Simulation summary

formula	case	method	remark	d(Cl–B) [Å]	height z (z = 0 at the top heavy atom of the adsorbate-free surface) [Å]
bare (010) surface of NiSi (space group Pnma, b < a and b < c)	Cl atom (in BCl2; bonded to B) of reacted BCl3 (split into BCl2 (on Ni and Si) and Cl (on Si)), adsorbate coverage of 0.89 per nm²	r2SCAN+rVV10	the thin slab distorts; the surface is metastable, as it has a lower form; other products may be lower	1.81	2.8